Calculated properties

TASK predicts that a missing silicon atom near the interface of pseudomorphic Si₀.₇₅Ge₀.₂₅ on Si(001) (4.8 Å into the Si from interface 1, at a site bonded to 4 Si) (remark: one site in one model; the same calculation in HSE06 missed its lab check) has a Hubbard U of the defect level, U_eff, with q = +1 as the middle charge state of 0.06 eV, a Hubbard U of the defect level, U_eff, with q = 0 as the middle charge state of 0.63 eV and a Hubbard U of the defect level, U_eff, with q = -1 as the middle charge state of 0.06 eV.
r2SCAN predicts that an O vacancy near the interface of Al2O3 on GaN(0001) (2.7 Å into the amorphous Al2O3 from interface 1, the Ga face, (0001), of GaN against Al2O3, at a site bonded to 3 Al) (remark: one site in one model; includes a wider rearrangement of the stack; a nearby site is lower; a lower state of another sort isn't counted; the carrier is trapped on other atoms nearby; not converged with the cell's size; a lower structure may be missing; the same calculation in HSE06 missed its lab check) has a Hubbard U of the defect level, U_eff, with q = +1 as the middle charge state of -0.87 eV.
TASK gives near-interface H interstitial in SiO₂/Si(110) (2.2 Å into the Si from interface 1, bonded to 2 Si at charge +1, bonded to 1 Si at charge -1) (remark: one site in one model; the same calculation in HSE06 missed its lab check) a Hubbard U of the defect level, U_eff, with q = 0 as the middle charge state of -0.56 eV.
TASK gives Hf interstitial (Hf_i) near the interface, m-HfO₂(001) on a-SiO₂ (1.1 Å into the amorphous SiO2 from interface 2, bonded to 5 O at charge +4, bonded to 6 O at charge -2) (remark: one site in one model; includes a wider rearrangement of the stack; the defect moves or rebonds away from this site; the same calculation in HSE06 missed its lab check) a Hubbard U of the defect level, U_eff, with q = +2 as the middle charge state of 1.65 eV, a Hubbard U of the defect level, U_eff, with q = +1 as the middle charge state of -0.74 eV, a Hubbard U of the defect level, U_eff, with q = 0 as the middle charge state of 2.26 eV and a Hubbard U of the defect level, U_eff, with q = -1 as the middle charge state of -0.51 eV.
DD-PBE0 predicts that a self-trapped-hole peroxide center with net charge +2 in amorphous Ga-Zn mixed oxide ([Ga]:[Zn] = 5:1) (on atoms within a few Å of an O site at the top of the valence band, originally bonded to Ga at 1.90 Å, Ga at 1.90 Å, Zn at 2.07 Å, Ga at 2.29 Å) (remark: a learned potential made the glass; not checked against measurements, and a related check on crystals missed; a single hole may be bound too weakly; one site in one model) has a correlation energy U including structural relaxation of -0.84 eV.
DD-PBE0 predicts that O interstitial in amorphous In-Zn-O (In:Zn = 2:1) (at a site where it rests at charge 0 as a peroxide ion, with O bonded to In at 2.07 Å, In at 2.37 Å, and O bonded to Zn at 2.02 Å, In at 2.26 Å, In at 2.28 Å) (remark: a learned potential made the glass; not checked against measurements, and a related check on crystals missed; a single hole may be bound too weakly; one site in one model; includes a lasting rearrangement of the glass) has a correlation energy U including structural relaxation of -0.85 eV.
HISS predicts that oxygen vacancy near the a-Al₂O₃/a-InGa₃Zn₂O₈ interface (4.0 Å into the amorphous InGa3Zn2O8 from interface 1, at a site bonded to 2 Ga + 1 In) (remark: one site in one model; a nearby site is lower; a lower state of another sort isn't counted; not converged with the cell's size; a lower structure may be missing; the same calculation in HSE06 missed its lab check) has a Hubbard U of the defect level, U_eff, with q = +1 as the middle charge state of -0.80 eV.
HISS predicts that oxygen vacancy near the a-Al₂O₃/a-SiO₂ interface (0.6 Å into the amorphous Al2O3 from interface 1, at a site bonded to 1 Al + 1 Si) (remark: one site in one model; a lower structure may be missing; the same calculation in HSE06 missed its lab check) has a Hubbard U of the defect level, U_eff, with q = +1 as the middle charge state of -1.25 eV.
r2SCAN predicts that an O vacancy near the interface of SiO2 on 4H-SiC(1-100) (0.3 Å into the amorphous SiO2 from interface 2, at a site bonded to 2 Si) (remark: one site in one model; the same calculation in HSE06 missed its lab check) has a Hubbard U of the defect level, U_eff, with q = +1 as the middle charge state of -0.03 eV.
HSE06 predicts that N on O's site in amorphous In-Ga-Zn oxide (In:Ga:Zn = 10:1:1) (at an O site originally bonded to In at 2.15 Å, In at 2.15 Å, In at 2.21 Å, In at 2.21 Å) (remark: a learned potential made the glass; not checked against measurements, and a related check on crystals missed; a single hole may be bound too weakly; one site in one model) has a correlation energy U including structural relaxation of -0.11 eV.
HSE06 (relaxed in HSE06) gives N occupying the oxygen site in amorphous 5:1:6 In-Ga-Zn oxide (at an O site originally bonded to Ga at 1.82 Å, In at 2.15 Å, In at 2.16 Å) (remark: a learned potential made the glass; not checked against measurements, and a related check on crystals missed; one site in one model; may include the glass's own relaxation) a correlation energy U including structural relaxation of -0.16 eV.
HISS gives a peroxide defect formed by hole self-trapping (charge state +2) in amorphous In-Ga-Zn-O (In:Ga:Zn = 2:1:2) (on atoms within a few Å of an O site at the top of the valence band, originally bonded to Ga at 1.90 Å, Zn at 1.94 Å, Zn at 2.04 Å, In at 2.11 Å) (remark: a learned potential made the glass; not checked against measurements, and a related check on crystals missed; a single hole may be bound too weakly; one site in one model; includes a lasting rearrangement of the glass) a correlation energy U including structural relaxation of -0.97 eV.
HSE06 predicts that N occupying the oxygen site in amorphous 1:2:1 In-Ga-Zn oxide (at an O site originally bonded to Ga at 1.84 Å, Zn at 1.92 Å, In at 2.10 Å) (remark: a learned potential made the glass; not checked against measurements, and a related check on crystals missed; a single hole may be bound too weakly; one site in one model; includes a lasting rearrangement of the glass) has a correlation energy U including structural relaxation of 1.08 eV.
DD-PBE0 predicts that interstitial O₂ in amorphous In-Ga-O (In:Ga = 2:1) (at a site beside a void where it rests at charge 0 as a triplet O2 molecule, with O bonded to In at 2.46 Å, and O bonded to no metal) (remark: a learned potential made the glass; not checked against measurements, and a related check on crystals missed; one site in one model) has a correlation energy U including structural relaxation of 0.61 eV.
HSE06 (relaxed in HSE06) gives a +2 charged peroxide defect (self-trapped holes) in amorphous InGaZnO₄ with a low density of 5.53 g cm⁻³ (on atoms within a few Å of an O site at the top of the valence band, originally bonded to Ga at 1.82 Å, Zn at 2.03 Å, In at 2.05 Å) (remark: a learned potential made the glass; not checked against measurements, and a related check on crystals missed; one site in one model) a correlation energy U including structural relaxation of -1.67 eV.
HSE06 (relaxed in HSE06) gives a peroxide defect formed by hole self-trapping (charge state +2) in amorphous In-Ga-Zn-O (In:Ga:Zn = 3:1:1) (on atoms within a few Å of an O site at the top of the valence band, originally bonded to Zn at 1.98 Å, Ga at 2.01 Å, In at 2.14 Å, In at 2.27 Å) (remark: a learned potential made the glass; not checked against measurements, and a related check on crystals missed; one site in one model) a correlation energy U including structural relaxation of -0.72 eV.